First-principles data

[LDA] Mg4AsBr3Cl2 (space group P-62m): speed of sound (shear waves, polycrystal) = 1.809 km s⁻¹, Debye temperature from elastic constants = 207.1 K
[PET-OMat-S (machine-learned potential)] ordered HgSe0.25Te0.25S0.5 (space group Pmm2): speed of sound (shear waves, polycrystal) = 1.247 km s⁻¹, Debye temperature from elastic constants = 134.4 K
[Stillinger-Weber (force field)] ordered Cd0.25Hg0.75Se0.25S0.25Te0.5 (space group Cm): speed of sound (shear waves, polycrystal) = 1.570 km s⁻¹, Debye temperature from elastic constants = 168.8 K
[MACE-MPA-0 (machine-learned potential)] Mg2Hf2ZrTiO10 (space group Cm): speed of sound (shear waves, polycrystal) = 3.296 km s⁻¹, Debye temperature from elastic constants = 463.9 K
[SevenNet-l3i5 (machine-learned potential)] ordered Mn2RuSi0.75Ge0.25 (space group P-43m): speed of sound (shear waves, polycrystal) = 2.240 km s⁻¹, Debye temperature from elastic constants = 327.0 K
[PET-OMat-S (machine-learned potential)] PbCdSnTeSe2 (space group Cm): speed of sound (shear waves, polycrystal) = 1.059 km s⁻¹, Debye temperature from elastic constants = 113.6 K
[PET-OMat-S (machine-learned potential)] SnPbGe2Si20 (space group P1): speed of sound (shear waves, polycrystal) = 3.924 km s⁻¹, Debye temperature from elastic constants = 462.7 K
[PET-OMat-S+D3(BJ) (machine-learned potential)] In2Ga2ScAlN6 (space group P1): speed of sound (shear waves, polycrystal) = 3.597 km s⁻¹, Debye temperature from elastic constants = 508.2 K
[rigid-ion Morse (force field)] SnGeSi4O12 (space group C2): speed of sound (shear waves, polycrystal) = 2.704 km s⁻¹, Debye temperature from elastic constants = 365.9 K
[SevenNet-0 (machine-learned potential)] Li2Ga2SO3 (space group Pc): speed of sound (shear waves, polycrystal) = 2.865 km s⁻¹, Debye temperature from elastic constants = 402.1 K
[GFN1-xTB (tight binding)] ordered Sn0.125Ge0.875 (space group P-43m): speed of sound (shear waves, polycrystal) = 2.407 km s⁻¹, Debye temperature from elastic constants = 273.5 K
[Stillinger-Weber (force field)] CdHg2Zn5S8 (space group Pm): speed of sound (shear waves, polycrystal) = 2.423 km s⁻¹, Debye temperature from elastic constants = 290.4 K
[PBE] HfGeO4 (space group Cmmm): speed of sound (shear waves, polycrystal) = 3.760 km s⁻¹, Debye temperature from elastic constants = 554.9 K
[PET-OMAD-S+D3(BJ) (machine-learned potential)] Ca6N2BiSb (space group Fm-3m): speed of sound (shear waves, polycrystal) = 3.563 km s⁻¹, Debye temperature from elastic constants = 419.7 K
[SevenNet-0 (machine-learned potential)] Th4O4Se3S (space group I4mm): speed of sound (shear waves, polycrystal) = 2.225 km s⁻¹, Debye temperature from elastic constants = 277.8 K
[MACE-MPA-0 (machine-learned potential)] Ga3Sc2AlP3N3 (space group Cm): speed of sound (shear waves, polycrystal) = 2.989 km s⁻¹, Debye temperature from elastic constants = 394.0 K